Simulation summary

Mo(NtBu)2(NMe2)2 adsorbed on hydroxylated anatase TiO2(001), with 4.7 terminal OH per nm², coverage 0.39 per nm², intact by r2SCAN+rVV10 (remark: the real surface's reconstruction is left out) => net atoms-in-molecules (Bader) charge on the adsorbate 0.30 e, shift in the local vacuum level above the surface upon adsorption -0.79 eV